First-principles data

| Formula | System | Theory | Remark | Result |
|---|---|---|---|---|
| bare Cu(111) | reaction C6H9* + H2O → BuCCH + OH* at a full inhibitor layer of 1-hexyne (bound by BuCCH → C6H9* + ½ H2; 6.1 per nm²), 1.48 nm² cell, gas at 10 Pa | transition-state theory on r2SCAN+rVV10 | this method missed its lab check on layers' densities and losses; includes a rearrangement of the surface | Arrhenius parameter Ea for the rate constant from the adsorbed state at 250 °C 0.58 eV; lg(A/s⁻¹) for the forward reaction of the adsorbed reactant, T = 250 °C 10.9; log10 of the first-order rate constant for reaction of the adsorbed species, in s⁻¹, at 250 °C 5.3 |
| TiN(111), with a full layer of O in the places of the next N, and H on one O in three, carrying the product of Ru(chd)(CO)3 → Ru(chd)(CO)2* + CO | reaction Ru(chd)(CO)2* + H2 → Ru(chd)(CO)2(H2) (which leaves the surface), lateral cell area 0.93 nm², under 10 Pa of gas | transition-state theory on rev-vdW-DF2//r2SCAN+rVV10 | not checked against measurements | Arrhenius parameter Ea for the rate constant from the adsorbed state at 250 °C 0.51 eV; log10 of the first-order rate constant for reaction of the adsorbed species, in s⁻¹, at 250 °C 6.8; log10 kr (reverse reaction, kr in s⁻¹) at 250 °C 8.3; Ea for desorption of the gaseous product (Arrhenius, 250 °C) 0.56 eV; log10 of the first-order rate constant for desorption of the gaseous product in s⁻¹ at 250 °C 12.2; log10 of the reaction probability per impingement at T = 250 °C -5.8 |
| non-crystalline HfO2 with 6.7 surface OH groups per square nanometer | reaction O-H* + GaCl3 → O-GaCl2* + HCl at a full inhibitor layer of (dimethylamino)trimethylsilane (bound by SiMe3(NMe2) + H* → SiC3H9* + C2H7N; 2.5 per nm²), lateral cell area 1.19 nm², under 10 Pa of gas | transition-state theory on rev-vdW-DF2//r2SCAN+rVV10 | not checked against measurements; from a constrained structure, not a true saddle; one patch of a glass that a learned potential made; the top may be a constrained point on the way into the layer; with estimated vibrations | Arrhenius parameter Ea for the rate constant from the adsorbed state at 250 °C 1.42 eV; log10 of the first-order rate constant for reaction of the adsorbed species, in s⁻¹, at 250 °C -0.6; log10 of the reaction probability per impingement at T = 250 °C -4.5 |
| pristine W(110) | reaction C5H7N2* + H2O → IMe + OH* at a full inhibitor layer of 1,3-dimethylimidazol-2-ylidene (bound by IMe → C5H7N2* + ½ H2; 3.4 per nm²), lateral cell area 1.48 nm², under 10 Pa of gas | transition-state theory on rev-vdW-DF2//r2SCAN+rVV10 | r2SCAN+rVV10 missed its lab check on layers' densities and losses; other bonds change too | Arrhenius parameter Ea for the rate constant from the adsorbed state at 250 °C 0.43 eV; log10 of the first-order rate constant for reaction of the adsorbed species, in s⁻¹, at 250 °C 7.0; log10 kr (reverse reaction, kr in s⁻¹) at 250 °C 6.0; Ea for desorption of the gaseous product (Arrhenius, 250 °C) 1.43 eV; log10 of the first-order rate constant for desorption of the gaseous product in s⁻¹ at 250 °C 5.8; log10 of the reaction probability per impingement at T = 250 °C -6.3 |
| Ru(0001)-(2×2)-O (0.25 ML, hcp sites) | reaction MoO2Cl2 → MoO2Cl* + Cl* at a full inhibitor layer of aniline (bound by aniline → C6H6N* + ½ H2; 4.0 per nm²), lateral cell area 1.76 nm², under 10 Pa of gas | transition-state theory on optB88-vdW//r2SCAN+rVV10 | not checked against measurements; from a constrained structure, not a true saddle; the inhibitors move aside, over an unknown barrier; the top may be a constrained point on the way into the layer; with estimated vibrations | Arrhenius parameter Ea for the rate constant from the adsorbed state at 400 °C 1.44 eV; log10 of the first-order rate constant for reaction of the adsorbed species, in s⁻¹, at 400 °C 1.7; log10 kr (reverse reaction, kr in s⁻¹) at 400 °C 9.9; log10 of the site-normalised forward rate (s⁻¹) at 400 °C, reverse step neglected -5.9 |
| non-crystalline SiO2 with 4.1 surface OH groups per square nanometer | reaction O-H* + AlHMe2 → O-AlHMe* + CH4 (AlHMe2 = hydridodimethylaluminium) at a full inhibitor layer of (dimethylamino)trimethylsilane (bound by SiMe3(NMe2) + H* → SiC3H9* + C2H7N; 2.8 per nm²), lateral cell area 1.45 nm², under 10 Pa of gas | transition-state theory on ωB97M-V//r2SCAN+rVV10 | not checked against measurements; one patch of a glass that a learned potential made; the slab has a lower form; with estimated vibrations | Arrhenius parameter Ea for the rate constant from the adsorbed state at 250 °C 0.99 eV; log10 of the first-order rate constant for reaction of the adsorbed species, in s⁻¹, at 250 °C 3.7; log10 kr (reverse reaction, kr in s⁻¹) at 250 °C -9.6; log10 of the reaction probability per impingement at T = 250 °C -7.4 |
| amorphous Si3N4 film surface with NH2 and NH site densities of 4.3 and 4.3 nm⁻², respectively | reaction C8H18O3P* + H2O → OctPO3H2 + OH* at a full inhibitor layer of octylphosphonic acid (bound by OctPO3H2 + NH2* → PC8H18O3* + NH3; 4.3 per nm²), lateral cell area 1.16 nm², under 10 Pa of gas | transition-state theory on ωB97M-V//r2SCAN+rVV10 | r2SCAN+rVV10 missed its lab check on layers' densities and losses; its edge-sharing tetrahedra may be unusually reactive; one patch of a glass that a learned potential made; the slab has a lower form | Arrhenius parameter Ea for the rate constant from the adsorbed state at 250 °C 1.26 eV; log10 of the first-order rate constant for reaction of the adsorbed species, in s⁻¹, at 250 °C 1.2; log10 kr (reverse reaction, kr in s⁻¹) at 250 °C 2.7; Ea for desorption of the gaseous product (Arrhenius, 250 °C) 2.09 eV; log10 of the first-order rate constant for desorption of the gaseous product in s⁻¹ at 250 °C 1.8; log10 of the reaction probability per impingement at T = 250 °C -15.3 |
| Ge(100)-(2×1):H with one H per dimer atom | reaction Ge-H* + Si2H6 → Ge-SiH2(SiH3)* + H2, lateral cell area 1.28 nm², under 10 Pa of gas | transition-state theory on r2SCAN+rVV10 | this method missed its lab check on sticking probabilities; other bonds change too | Arrhenius parameter Ea for the rate constant from the adsorbed state at 250 °C 1.82 eV; lg(A/s⁻¹) for the forward reaction of the adsorbed reactant, T = 250 °C 13.2; log10 of the first-order rate constant for reaction of the adsorbed species, in s⁻¹, at 250 °C -4.4; log10 kr (reverse reaction, kr in s⁻¹) at 250 °C -8.0; log10 of the reaction probability per impingement at T = 250 °C -17.3 |